Calculated properties

Task: estimate the r2SCAN result for orthorhombic HfZr2CoCu2Al3 in Amm2, no. 38.
Answer: ΔE_f -0.5 eV atom⁻¹